DFT results

r2SCAN run on LaLuMgO4 (space group I4mm, No. 107), pressure: 9 GPa finished: volumetric strain = -5.062 %